Simulation summary

Calculations on rhombohedral Cd4KAs3 in R-3m with r2SCAN+rVV10 yield a modulus of rigidity of 22.2 GPa, an elastic modulus (E) of 56.6 GPa, a ν of 0.27, a crystal density of 5.73 g/cm³, a bulk modulus under hydrostatic loading of 39.5 GPa and a Ranganathan–Ostoja-Starzewski anisotropy index of 0.39.
Calculations on triclinic C22H22CoN4O6 in P-1 with r2SCAN+rVV10 yield a modulus of rigidity of 6.1 GPa, an elastic modulus (E) of 16.3 GPa, a ν of 0.33, a crystal density of 1.53 g/cm³, a bulk modulus under hydrostatic loading of 12.6 GPa and a Ranganathan–Ostoja-Starzewski anisotropy index of 6.2.
Calculations on tetragonal Ba5GeSi2 in I4/mcm with r²SCAN yield a modulus of rigidity of 15.5 GPa, an elastic modulus (E) of 38.7 GPa, a ν of 0.25, a crystal density of 4.49 g/cm³, a bulk modulus under hydrostatic loading of 25.7 GPa and a Ranganathan–Ostoja-Starzewski anisotropy index of 0.19.
With r2SCAN+rVV10, we obtain for MgCdTeSe in Cc a modulus of rigidity of 14.5 GPa, an elastic modulus (E) of 39.3 GPa, a ν of 0.36, a crystal density of 4.69 g/cm³, a bulk modulus under hydrostatic loading of 45.8 GPa and a Ranganathan–Ostoja-Starzewski anisotropy index of 1.1.
With r²SCAN, we obtain for tetragonal ordered Hf0.5Zr2.5Si2 in P4/m a modulus of rigidity of 97.3 GPa, an elastic modulus (E) of 237 GPa, a ν of 0.22, a crystal density of 6.67 g/cm³, a bulk modulus under hydrostatic loading of 139 GPa and a Ranganathan–Ostoja-Starzewski anisotropy index of 0.29.
With r²SCAN, we obtain for CaNbGe3 in P63/mmc a modulus of rigidity of 51.1 GPa, an elastic modulus (E) of 130 GPa, a ν of 0.27, a crystal density of 5.71 g/cm³, a bulk modulus under hydrostatic loading of 94.4 GPa and a Ranganathan–Ostoja-Starzewski anisotropy index of 0.05.
Calculations on rhombohedral hafnium indium carbide in R3m with r²SCAN yield a modulus of rigidity of 97.5 GPa, an elastic modulus (E) of 236 GPa, a ν of 0.21, a crystal density of 11.4 g/cm³, a bulk modulus under hydrostatic loading of 136 GPa and a Ranganathan–Ostoja-Starzewski anisotropy index of 0.12. When Hf2InC (P63/mmc) is measured, the density is 11.57 g/cm³ (theoretical density from lattice parameters).
Calculations on rhombohedral Rh3PdTe6 in R3 with r²SCAN yield a modulus of rigidity of 29.7 GPa, an elastic modulus (E) of 80.8 GPa, a ν of 0.36, a crystal density of 8.28 g/cm³, a bulk modulus under hydrostatic loading of 95.2 GPa and a Ranganathan–Ostoja-Starzewski anisotropy index of 0.50.